We ran HSE06 on r2SCAN geometries on an In atom (bonded to 6 O; 3.65 Å from the defect) at an O vacancy (charge 0; the missing O was bonded to 2 In and 1 Ga; nearest metals Ga at 1.7 Å, In at 1.9 Å, In at 2.7 Å, In at 3.5 Å and In at 3.6 Å) in amorphous InGaZnO4 (remark: such values missed their lab check, which had only other elements; a learned potential made the glass) and found that its nuclear quadrupole interaction constant C_Q(¹¹⁵In) is 146 MHz. We ran BEEF-vdW on rescaled rev-vdW-DF2 geometries on the W(110) slab with a single As-for-W substitution at 4.4 Å depth (remark: the same calculation in rev-vdW-DF2 missed its lab check on pure metals) and found that its substitution energy E_sub with AsH3 gas minus 3/2 H2 as the As reservoir and solid W as the W reservoir is 1.03 eV. When an adlayer of (CH3)3CN on Mo/Si-terminated tetragonal MoSi2(110) (1.61 nm² cell) is calculated with rev-vdW-DF2 (remark: not checked against measurements; a forced packing, past saturation), the E_f/adsorbate (mean) at 3.7 per nm², gas references CH4, NH3 and H2 is 2.23 eV. We ran LDA on Pca2₁ HfO2 with 6.25% Sc on cation sites, compensated by vacancies on 1.56% of O sites ((111) film, +2% biaxial strain, Hf30Sc2O63 SQS cell, single domain, axis 1 = long axis, axis 3 ∥ P (fluorite reference)) (remark: not checked against measurements) and found that its effective d33 of a film clamped by its substrate, along the film normal is 0.59 pm/V.